Calculated properties

hydroxylated α-cristobalite SiO$_2$(101) (single silanols, 4.9 OH/nm²), reaction O-GaEt2* + H2O2 → O-GaEt(OEt)* + H2O (oxidant's insertion; following O-H* + GaEt3 → O-GaEt2* + C2H6; the grafted Ga is bonded to one O and one OH of the surface), 1.63 nm² cell | RPBE//r2SCAN+rVV10 (remark: not checked against measurements) | ΔE$_{ads}$ of the pre-reaction complex (negative when bound): -0.26 eV | E(separated products) − E(separated reactants): -3.29 eV | reaction energy ΔE at the best site sampled, with reactants and products at infinite separation: -3.56 eV | ΔE$_{rxn}$ from separated reactants to products still adsorbed on the surface: -3.29 eV | E$_{des}$ of the gas-phase product: 0.00 eV